crystal; space group; system; method; result
Ni₄Li₃O₈; C2/m, No. 12; (0 0 1)-oriented surface; learned potential, on a structure that it relaxed and DFT didn't; MLIP adsorption energy of H (MLIP-relaxed structure, no DFT relaxation) -1.37 eV
OsCoF₆; R-3, No. 148; -; r²SCAN+U; atomic volume 13 A^3/atom
TlKS₂; I4/mcm, No. 140; -; an optimally tuned hybrid with spin-orbit coupling; calculated energy gap 2.9 eV
NiCu₄O₅; I4/m, No. 87; -; DFT-r2SCAN; "theoretical density 6.75 g/cm^3; energy relative to the most stable decomposition products 123 meV/atom; cohesive energy of the solid 4.16 eV atom⁻¹"
PdCs₂Sb₂; Cmcm, No. 63; -; TASK; calculated direct–fundamental bandgap difference (TASK) 0.15 eV
CoNi₃O₄; Pm-3m, No. 221; transition: Néel; r²SCAN+U fit to orders, Monte Carlo; T_N (fit to magnetic configurations) 304 K
Tl₅Se₂I; I4/mcm, No. 140; -; DFT-HSE06; calculated minimum vertical gap between the valence and conduction bands 1.03 eV
Be₄FeLu; P-6m2, No. 187; -; DFT-r2SCAN; E_f -0.1 eV atom⁻¹